wurtzite SiGe (P63mc) | GW (G₀W₀@PBE) | calculated smallest direct gap: 0.944 eV